We ran r²SCAN on La$_{2}$(SeO$_{3}$)$_{3}$ [P$\bar{1}$, No. 2] and found that its mean Bader charge (La) is 2.30 e, its mean Bader charge (Se) is 2.06 e and its mean Bader charge (O) is -1.20 e. When FeAs$_{2}$O$_{7}$ [C2, No. 5] is calculated with r2SCAN+U, the mean Bader charge (Fe) is 2.08 e, the mean Bader charge (As) is 2.86 e and the mean Bader charge (O) is -1.11 e. When CaMgAg$_{4}$Zn$_{2}$ [R$\bar{3}$m, No. 166] is calculated with r²SCAN, the mean Bader charge (Ca) is 1.40 e, the mean Bader charge (Mg) is 1.58 e, the mean Bader charge (Ag) is -0.75 e and the mean Bader charge (Zn) is 0.01 e. We ran r2SCAN+rVV10 on C$_{12}$H$_{15}$NO [P2$_{1}$, No. 4] and found that its mean Bader charge (C) is 0.16 e, its mean Bader charge (H) is 0.04 e, its mean Bader charge (O) is -1.22 e and its mean Bader charge (N) is -1.31 e. We ran r2SCAN+rVV10 on KBa$_{2}$PaS$_{5}$ [Immm, No. 71] and found that its mean Bader charge (K) is 0.88 e, its mean Bader charge (Ba) is 1.49 e, its mean Bader charge (Pa) is 2.33 e and its mean Bader charge (S) is -1.24 e. We ran r2SCAN+rVV10 on Tl$_{2}$PbBr$_{4}$ [Pbam, No. 55] and found that its mean Bader charge (Tl) is 0.69 e, its mean Bader charge (Pb) is 1.20 e and its mean Bader charge (Br) is -0.65 e. We ran r²SCAN on InRuF6 [R-3] and found that its mean Bader charge (In) is 2.23 e, its mean Bader charge (Ru) is 1.87 e and its mean Bader charge (F) is -0.68 e. When SnSb$_{2}$Te$_{4}$ [R$\bar{3}$m, No. 166] is calculated with r2SCAN+rVV10, the mean Bader charge (Sn) is 0.69 e, the mean Bader charge (Sb) is 0.60 e and the mean Bader charge (Te) is -0.47 e. When LaAu$_{5}$In [P4/nmm, No. 129] is calculated with r²SCAN, the mean Bader charge (La) is 1.73 e, the mean Bader charge (Au) is -0.52 e and the mean Bader charge (In) is 0.87 e. When MgSb$_{2}$Se$_{4}$ [C2/m, No. 12] is calculated with r2SCAN+rVV10, the mean Bader charge (Mg) is 1.66 e, the mean Bader charge (Sb) is 1.03 e and the mean Bader charge (Se) is -0.93 e. When LaIrPt [Imma] is calculated with r²SCAN, the mean Bader charge (La) is 1.50 e, the mean Bader charge (Ir) is -0.73 e and the mean Bader charge (Pt) is -0.77 e. We ran r²SCAN on Cs$_{2}$Sb$_{2}$OF$_{10}$ [P2/c, No. 13] and found that its mean Bader charge (Cs) is 0.96 e, its mean Bader charge (Sb) is 3.35 e, its mean Bader charge (O) is -1.26 e and its mean Bader charge (F) is -0.74 e. We ran r²SCAN on Mo3Ir [Pm-3n] and found that its mean Bader charge (Mo) is 0.50 e and its mean Bader charge (Ir) is -1.49 e. We ran r²SCAN on Mg$_{3}$ZrPt$_{4}$ [P4/mmm, No. 123] and found that its mean Bader charge (Mg) is 1.62 e, its mean Bader charge (Zr) is 1.62 e and its mean Bader charge (Pt) is -1.62 e. We ran r2SCAN+rVV10 on Cs$_{2}$KTaTe$_{4}$ [I$\bar{4}$2m, No. 121] and found that its mean Bader charge (Cs) is 0.77 e, its mean Bader charge (K) is 0.81 e, its mean Bader charge (Ta) is 1.48 e and its mean Bader charge (Te) is -0.96 e. We ran r2SCAN+rVV10 on C$_{28}$H$_{28}$Cl$_{2}$Sn$_{2}$ [P$\bar{1}$, No. 2] and found that its mean Bader charge (Sn) is 1.67 e, its mean Bader charge (C) is -0.12 e, its mean Bader charge (H) is 0.05 e and its mean Bader charge (Cl) is -0.67 e. We ran r²SCAN on Y$_{2}$RuGaC [P4/mmm, No. 123] and found that its mean Bader charge (Y) is 1.68 e, its mean Bader charge (Ru) is -0.56 e, its mean Bader charge (Ga) is -1.22 e and its mean Bader charge (C) is -1.59 e. We ran r²SCAN on Li$_{3}$AuS$_{2}$ [Ibam, No. 72] and found that its mean Bader charge (Li) is 0.89 e, its mean Bader charge (Au) is -0.07 e and its mean Bader charge (S) is -1.30 e. When RaTiTeO$_{6}$ [P$\bar{3}$1c, No. 163] is calculated with r²SCAN, the mean Bader charge (Ra) is 1.75 e, the mean Bader charge (Ti) is 2.35 e, the mean Bader charge (Te) is 3.42 e and the mean Bader charge (O) is -1.25 e. We ran r²SCAN on LiAmSiO$_{4}$ [P2$_{1}$/c, No. 14] and found that its mean Bader charge (Li) is 0.90 e, its mean Bader charge (Am) is 2.14 e, its mean Bader charge (Si) is 3.30 e and its mean Bader charge (O) is -1.59 e. We ran r2SCAN+rVV10 on La$_{4}$MnSe$_{7}$ [Cm, No. 8] and found that its mean Bader charge (La) is 1.84 e, its mean Bader charge (Mn) is 1.21 e and its mean Bader charge (Se) is -1.22 e. When NdAuPb [P6$_{3}$/mmc, No. 194] is calculated with r²SCAN, the mean Bader charge (Nd) is 1.57 e, the mean Bader charge (Au) is -1.05 e and the mean Bader charge (Pb) is -0.52 e. When C$_{6}$H$_{20}$Cl$_{2}$N$_{4}$O$_{4}$S [C2/c, No. 15] is calculated with r2SCAN+rVV10, the mean Bader charge (C) is 0.26 e, the mean Bader charge (H) is 0.19 e, the mean Bader charge (O) is -1.44 e, the mean Bader charge (N) is -0.75 e, the mean Bader charge (S) is 4.04 e and the mean Bader charge (Cl) is -0.27 e. We ran r2SCAN+rVV10 on CaSe4Br6 [P-1] and found that its mean Bader charge (Ca) is 1.56 e, its mean Bader charge (Se) is 0.32 e and its mean Bader charge (Br) is -0.48 e. We ran r²SCAN on elpasolite (K$_{2}$NaAlF$_{6}$) and found that its mean Bader charge (K) is 0.90 e, its mean Bader charge (Na) is 0.90 e, its mean Bader charge (Al) is 2.63 e and its mean Bader charge (F) is -0.89 e. We ran r²SCAN on Fe$_{3}$Pd$_{6}$Pt [P2$_{1}$/m, No. 11] and found that its mean Bader charge (Fe) is 0.79 e, its mean Bader charge (Pd) is -0.33 e and its mean Bader charge (Pt) is -0.39 e. We ran r²SCAN on Sr$_{3}$Ag$_{2}$Au$_{4}$ [C2/m, No. 12] and found that its mean Bader charge (Sr) is 1.44 e, its mean Bader charge (Ag) is -0.36 e and its mean Bader charge (Au) is -0.90 e. We ran r²SCAN on ThHf$_{2}$N$_{4}$ [Cmcm, No. 63] and found that its mean Bader charge (Th) is 2.42 e, its mean Bader charge (Hf) is 2.39 e and its mean Bader charge (N) is -1.80 e. When KBi [P2$_{1}$/c, No. 14] is calculated with r2SCAN+rVV10, the mean Bader charge (K) is 0.75 e and the mean Bader charge (Bi) is -0.75 e. When CaZn$_{2}$Ge$_{2}$ [I4/mmm, No. 139] is calculated with r²SCAN, the mean Bader charge (Ca) is 1.42 e, the mean Bader charge (Zn) is 0.14 e and the mean Bader charge (Ge) is -0.85 e. We ran r²SCAN on Li$_{4}$NbO$_{4}$ [I4/m, No. 87] and found that its mean Bader charge (Li) is 0.89 e, its mean Bader charge (Nb) is 2.21 e and its mean Bader charge (O) is -1.44 e. We ran r²SCAN on SrIrN [P4$_{2}$/mmc, No. 131] and found that its mean Bader charge (Sr) is 1.47 e, its mean Bader charge (Ir) is -0.16 e and its mean Bader charge (N) is -1.31 e.